Simulation summary

We ran r²SCAN+rVV10 on Cd-doped m-ZrO2 (P21/c), 3.12 cat% Cd, with 1.56% compensating O vacancies (fully relaxed Zr31CdO63 supercell, one special quasi-random structure) and found that its mean atomic charge of Cd from Bader analysis is 1.33 e, its mean atomic charge of Zr from Bader analysis is 2.68 e and its mean atomic charge of O from Bader analysis is -1.34 e.